## δ-TiH2, at 4.5 GPa
SCAN results
density of states within about 0.2 eV of the Fermi energy: 0.527 states/eV per atom
mean magnitude of the group velocity on the Fermi surface: 2.031 10⁵ m/s

## hexagonal CdSe (space group P63/mmc)
PBEsol results
remark: doubtful
density of states within about 0.2 eV of the Fermi energy: 0.026 states/eV per atom